Simulation summary

r2SCAN+U predicts that VCuCs₂O₅ (space group P2₁/m) has a formation energy of -1.83 eV/atom. r²SCAN predicts that VO2 (space group I4/m) has a largest atomic moment of 0.85 μB, a magnetisation of 0.33 T, a size of the spin polarisation at Fermi level of 100 % and a lead of parallel spins over the best other order of 7 meV per magnetic atom. G0W0 with spin-orbit coupling predicts that NaIO₃ (space group R3c) has a theoretical band gap of 4.92 eV. r²SCAN gives Ca2TaNbN4 (space group P2/m) a magnetic moment of 0.00 μB/atom. HSE predicts that Sc₂SrO₄ (space group Pnma) has a theoretical least direct gap of 5.15 eV. r2SCAN+rVV10 gives ZnNa₂GeSe₄ (space group I-4) a theoretical band gap of 2.14 eV. HSE predicts that CsCl₂F (space group Pnma) (wavelength: 193) has a birefringence at 193 nm on HSE06's bands of 1.389. Boltzmann equation in PET-MAD, on a structure that the potential relaxed and DFT didn't gives CsSb (space group P2₁/c) (temperature: 300) a mean lattice thermal conductivity at 300 K by the Boltzmann equation in a learned potential of 0.36 W/(m K), a lattice thermal conductivity in its best direction at 300 K by the Boltzmann equation in a learned potential of 0.49 W/(m K), a lattice thermal conductivity in its worst direction at 300 K by the Boltzmann equation in a learned potential of 0.24 W/(m K), a ratio of the best direction's lattice thermal conductivity to the worst's at 300 K by the Boltzmann equation in a learned potential of 2.10, a mean lattice thermal conductivity with one isotope of each element at 300 K by the Boltzmann equation in a learned potential of 0.36 W/(m K) and a mean width of the phonons, as a share of their frequency, at 300 K by the Boltzmann equation in a learned potential of 4.10 %. r2SCAN+U predicts that KNiO2 (space group P-3m1) (remark: the magnetic order is undecided) has a magnetic moment of 0.25 μB/atom. r²SCAN gives the (10-12) surface of SnGe2O6 (space group P-31m) a surface energy of 1.38 J/m2. HSE predicts that B₂Te₂O₉ (space group Pnnn) has a volume of 14.2 Å³/atom. r²SCAN predicts that a (110)-oriented Rh₂As surface (space group Fm-3m) has a work function of 4.73 eV. r²SCAN predicts that AlZnNi₂ (space group Fm-3m) has a shear modulus of 52 GPa and a Young's modulus of 141 GPa. r²SCAN predicts that GeSi₂O₆ (space group P2₁2₁2₁) has a formation energy of -2.59 eV/atom. Boltzmann equation in PET-MAD, on a structure that the potential relaxed and DFT didn't predicts that sulvanite-type TaCu₃Te₄ (temperature: 300) has a mean lattice thermal conductivity at 300 K by the Boltzmann equation in a learned potential of 5.78 W/(m K), a lattice thermal conductivity in its best direction at 300 K by the Boltzmann equation in a learned potential of 5.78 W/(m K), a lattice thermal conductivity in its worst direction at 300 K by the Boltzmann equation in a learned potential of 5.78 W/(m K), a ratio of the best direction's lattice thermal conductivity to the worst's at 300 K by the Boltzmann equation in a learned potential of 1.00, a mean lattice thermal conductivity with one isotope of each element at 300 K by the Boltzmann equation in a learned potential of 5.86 W/(m K) and a mean width of the phonons, as a share of their frequency, at 300 K by the Boltzmann equation in a learned potential of 1.37 %. r2SCAN+rVV10 gives Hf₂Ca₂OF₁₂ (space group Cm) a formation energy of -3.75 eV/atom. HSE predicts that Nb₄Ti₄Ba₄KRb₃O₂₄ (space group Cm) has a theoretical band gap with spin-orbit coupling of 3.82 eV. GGA-PBEsol predicts that Rh₂Mg₂B (space group I4/mmm) has a bulk modulus of 144 GPa. phonons alone in r2SCAN, at 300 K predicts that Ca3N (space group P-3m1) has a mean free path of electrons at 300 K in r2SCAN of 37.8 nm. HSE06 with spin-orbit coupling predicts that AuBiPbS₃ (space group R3m) has an excess of the least direct gap over the band gap with spin-orbit coupling in HSE06 of 0.77 eV, a valley splitting of the valence edge in HSE06 of 78 meV and a share of Rashba's pattern in the conduction edge's spins in HSE06 of 100 %. r²SCAN gives Ba8PtHf7O24 (space group P-3m1) a formation energy of -3.39 eV/atom. linear response in r2SCAN predicts that RhLi₄H₄ (space group I4/m) (spin-orbit: if heavy) has an electron-phonon coupling λ of 0.32. r2SCAN+rVV10 predicts that a (010)-oriented CdLiBS₃ surface (space group Cc) has a surface energy of 0.61 J/m2. r²SCAN predicts that PbCuOSe (space group P4/nmm) has a volume of 20.2 Å³/atom. Ziman's formula (on r2SCAN's electron-phonon coupling, with PBEsol's spin-orbit correction) gives WTa₃N₄ (space group P-6m2) (spin-orbit: if heavy) a rise of the phonon-limited resistivity with temperature at 300 K in r2SCAN, with any correction for spin-orbit coupling of 0.460 % per K. r²SCAN gives IrMn₃Hf₂ (space group R-3m) a volume of 15.9 Å³/atom. r2SCAN, of the electrons alone, at long wavelengths gives SrBe2Si2O7 (space group Pmn21) a birefringence of 0.008 and a refractive index of 1.677. r²SCAN predicts that LiLaMg2 (space group F-43m) has a magnetic moment of 0.00 μB/atom. r2SCAN+rVV10 predicts that BaNb2O6 (space group Pbam) has a formation energy of -3.18 eV/atom. r²SCAN gives C54 TiGe₂ (space group Fddd) a density of 6.71 g/cm³, an energy above competing phases of 52 meV/atom and a states at Fermi level of 0.33 per eV per atom. Experimentally, it has a density of 6.69 g/cm³ (TiSi2 type, X-ray). r²SCAN predicts that ScY₂Na₃S₆ (space group C2/m) has a magnetic moment of 0.00 μB/atom. Boltzmann equation in PET-MAD, on a structure that the potential relaxed and DFT didn't predicts that InCs₃As₂ (space group P2₁/c) (temperature: 300) has a mean width of the phonons, as a share of their frequency, at 300 K by the Boltzmann equation in a learned potential of 10.90 %.